According to r2SCAN, neutral V_La (3-fold site) in La3P2 (space group #166) (35-atom cell, P-rich) has a formation enthalpy of 0.43 eV.

At the SevenNet-l3i5 (machine-learned potential) level, Pb_Rh in RhCa2 (space group #225) (1 in 16) shows a substitutional energy of -0.28 eV.

At the PBEsol level, Ga4In2PSb5 (space group #156) shows a C33 of 107.7 GPa, a C44 of 21.46 GPa, a Poisson's ratio νH in the Hill approximation of 0.283 and an empirically predicted hardness HV of 3.753 GPa.

At the PBEsol level, SrCaAuN (space group Cmcm) shows a minimum optical phonon frequency ω_min at the Γ point (imaginary modes negative) of 43.67 cm-1.

At the rMS-RPBEl level, GaPt6La2 (space group #12) (remark: doubtful: it includes the strain energy of another functional's geometry) shows an E_f of -0.95 eV per atom.

According to PBEsol, Au_Pd (site 3 of 4) in Zn2Pd9W (space group #123) (2.78% Au) has a density of states within about 0.4 eV of the Fermi energy of 0.658 states/eV per atom.

According to HSE06, neutral Kr_i in InBi2Se4I (space group #12) (24-atom cell, from the pure elements) (remark: doubtful: it includes the strain energy of another functional's geometry) has a formation enthalpy of 2.02 eV.

According to r2SCAN+D3(BJ)-ATM, Pd_Pt (site 1 of 4) in CuPt2 (space group #156) (1 in 24) has a substitutional energy of 0.03 eV.